Calculated properties

step in which adsorbed CCHCHCHCCHC and adsorbed O react to give adsorbed CCHCCHCHCC and adsorbed OH on Ru(10-11); optB88-vdW//rev-vdW-DF2 (remark: the same calculation in rev-vdW-DF2 missed its lab check); activation barrier from reactants adsorbed at infinite separation 1.77 eV